Simulation summary

compound, space group, case, theory, result
stannite Cu2HgSnSe4, I-42m, -, MVS, median energy of the optical transitions 3.725 eV
VBr2Cl, "Ama2, orthorhombic", -, HSE06, calculated band gap 1.7 eV
AgCu2Cl4, P-42m, at 1 GPa, PBEsol+DMFT, largest lasting moment of a d shell in the paramagnet 0.006 μB; largest instantaneous moment of a d shell 0.157 μB; mass enhancement of the quasiparticles 1.000
Sn3Pt2S10, "P-3m1, trigonal", -, r2SCAN+D3(BJ), volume 21 Å³/atom
trigonal BaSi2, P-3m1, -, LAK, density of states within about 0.2 eV of the Fermi level 0.252 states/eV per atom; mean Fermi velocity 5.703 10⁵ m/s
TaTiW2, P42/mmc, -, PBEsol, volume 16 Å³/atom
Zr4Ta2SiC4, "C2/m, monoclinic", P = 8 GPa, PBEsol, volume 14 Å³/atom
YMnRh2, "P4/mmm, tetragonal", -, WC, orbital moment of the most magnetic element 0.024 μB